Computed values

Ca2 H7 La1 (space group P3m1); r2SCANh; theoretical band gap: 1.28 eV
Be1 C1 N2 (space group P2_1/c); HSE; theoretical band gap: 2.76 eV